## HfZrSn2S8 in Pm, No. 6, biaxially strained by -1% in the (001) plane
r2SCAN+D3(BJ) results
CBM effective mass: 0.72 m₀

## WMo3S8 in Pmm2, +2% biaxial strain in the (010) plane, other dimensions held
PBE+D3(BJ) results
CBM effective mass: 0.63 m₀

## Sr2ZrHfO6 in P4mm
PW91 results
CBM effective mass: 0.57 m₀

## LaGaTe3 in P3m1
PBE+D3(BJ) results
CBM effective mass: 0.67 m₀

## KLaNBr in R3m, No. 160
AM05 results
CBM effective mass: 0.44 m₀

## rutile NiF2 in P42/mnm, No. 136, biaxially strained by +1.6% in the (001) plane
PBE+U results
CBM effective mass: 0.49 m₀

## Hf3N2O3 in Cmcm, +2.25% uniaxial strain along [001]
r²SCAN results
CBM effective mass: 0.91 m₀

## Ge4HfSnO8 in P2/m, No. 10
r²SCAN results
CBM effective mass: 0.61 m₀